Compound & Symmetry & lab value & Functional & Remark & Formation energy [eV per atom] \\
\hline
P$_{2}$Te$_{3}$ & No. 12 & - & PBEsol+D3(BJ) & - & 0.1 \\
HgMg$_{2}$S$_{4}$Zn & No. 160 & - & PET-OMat-S (machine-learned potential) & - & -0.9 \\
CoCuSnTe$_{4}$ & No. 74 & - & AM05 & doubtful: it includes the strain energy of another functional's geometry & -0.1 \\
GaKTe$_{2}$ & No. 66 & - & PET-MAD-S 1.6 (machine-learned potential) & - & -0.8 \\
Ir$_{2}$NiTi & No. 119 & - & GAM & - & -0.4 \\
Al$_{2}$Ga$_{2}$Sc & No. 139 & - & r2SCAN-L & - & -0.2 \\
GaY$_{3}$Zn$_{2}$ & No. 164 & - & HSE06 & - & -0.5 \\
Al$_{7}$CdIr$_{2}$Sr$_{2}$ & No. 10 & - & r2SCAN & - & -0.5 \\
AuGaSrZn$_{2}$ & No. 107 & - & PBEsol & - & -0.4 \\
Ca3Al2O6 & I4/mmm & Ca3Al2O6 (Pa-3): formation enthalpy -3561 kJ/mol (298 K) & mBEEF & doubtful: it includes the strain energy of another functional's geometry & -3.3 \\
La2ZnPtO6 & P21/c & - & TM & - & -2.3 \\
CdCo$_{2}$RhSc$_{4}$ & No. 166 & - & PET-OMat-S (machine-learned potential) & - & -0.4 \\